DFT results

With HISS, we obtain for orthorhombic CdO6PtSn2 [Cmmm] a cell volume per atom of 12 Å³ per atom.
Calculations on rhombohedral Al2B3P4Sb [R3m] (constrained to the Al2B3P4As lattice) with PET-OMAD-S (machine-learned potential) (remark: without LO-TO splitting) yield a top zone-centre optical mode of 789 cm-1.